Calculated properties

r2SCAN+rVV10 run on amorphous Al65Hf19La16 oxide (remark: a learned potential made the glass; this method failed its lab check; its conductivities tend to be low) finished: Allen–Feldman (AF) thermal conductivity at T = 300 K = 0.917 W/mK, α(300 K) = 0.383 mm²/s
r2SCAN+rVV10 run on Si–Al–O glass (24.9 at.% Si, 10.2 at.% Al and 65 at.% O) (remark: a learned potential made the glass; this method failed its lab check; its conductivities tend to be low) finished: Allen–Feldman (AF) thermal conductivity at T = 300 K = 0.931 W/mK, α(300 K) = 0.523 mm²/s
r2SCAN+rVV10 run on amorphous Sn51Ga30Hf19 oxide (remark: a learned potential made the glass; this method failed its lab check; its conductivities tend to be low) finished: Allen–Feldman (AF) thermal conductivity at T = 300 K = 0.816 W/mK, α(300 K) = 0.327 mm²/s
r2SCAN+rVV10 run on Ti–Al–O glass (29.9 at.% Ti, 4.1 at.% Al and 66 at.% O) (remark: a learned potential made the glass; this method failed its lab check; its conductivities tend to be low) finished: Allen–Feldman (AF) thermal conductivity at T = 300 K = 1.24 W/mK, α(300 K) = 0.472 mm²/s